Simulation summary

We ran HSE06 on r2SCAN geometries on a Zn atom (bonded to 4 O; 2.98 Å from the defect) at an O vacancy holding one H (charge +1; as H on metal; the missing O was bonded to 1 In, 1 Ga and 1 Zn; nearest metals Ga at 1.7 Å, Zn at 2.1 Å, In at 2.3 Å, Zn at 2.8 Å and Zn at 3.0 Å) in InGaZnO4 in the amorphous state (remark: such values missed their lab check; a learned potential made the glass) and found that its ⁶⁷Zn quadrupolar coupling constant C_Q is 33.6 MHz.